Computed values

- CuHo3SiS7 in No. 173: r²SCAN average on-site force constant of Ho 115 N/m, average on-site force constant of Cu 115 N/m, average on-site force constant of Si 313 N/m, average on-site force constant of S 146 N/m